{"compound": "Bi2ZnZrO6", "space_group": "R3", "method": "r²SCAN", "remark": "elastically unstable", "D_calc [g/cm^3]": 8.06}